## Si dangling bond with three C back bonds near the interface of SiO2 on 4H-SiC{0001} polar faces, 0.8 Å into the 4H-SiC from interface 1, the Si face, (0001), of 4H-SiC against SiO2, total charge 0, reaction: Si• + HCl → Si-Cl + H
RPBE results
remark: one path at one site in one model; the released atom ends up bonded, not free; not checked against measurements
energy of the transition state relative to the neutral dangling bond alone and HCl in the gas: 2.89 eV
energy of the final state relative to the neutral dangling bond alone and HCl in the gas: 0.82 eV
reaction energy from separated reactants to separated products: 2.36 eV